HfTiSi2O8 (Immm), (001) surface, 9.6 Å film by PBEsol → electron affinity 6.23 eV